Calculated properties

[harmonic transition-state theory on RPBE//rev-vdW-DF2] CH3C(CH3)CH3* dissociation into CH3CCH3* and CH3* on the N/Ti-terminated TiN(100) surface: log10 of the forward rate constant in s⁻¹ at 200 °C = -8.6, log10 of the forward rate constant in s⁻¹ at 300 °C = -4.7, log10 of the forward rate constant in s⁻¹ at 400 °C = -2.0, log10 kb (s⁻¹ per site, unit coverages) at 300 °C = 6.8
[r2SCAN-D4//ωB97X-D3(BJ)] the gas-phase dissociative electron attachment e⁻ + SiF3(OiPr) → SiF3⁻ + OiPr (remark: not checked against measurements): thermodynamic threshold energy at 0 K = 2.99 eV